Computed values

formula; symmetry; case; functional; remark; E_form [eV]
Na2IrF6; P-31m; neutral sodium monovacancy, 27-atom cell, μi = μi(pure element); TM; doubtful: it includes the strain energy of another functional's geometry; 4.1
Al8As7Sb; Cm; neutral As vacancy (site 1 of 7), 48-atom cell, from the pure elements; LAK; doubtful: it includes the strain energy of another functional's geometry; 4.3
Pt9Zn2Sn; P4/mmm; neutral C interstitial, 24-atom cell, from the pure elements; DFT-LDA; doubtful: it includes the strain energy of another functional's geometry; 2.1
Ba2Pt3Zn6; P31m; neutral hydrogen in an interstitial position, 33-atom cell, μi = μi(pure element); BEEF-vdW; doubtful: it includes the strain energy of another functional's geometry; 0.2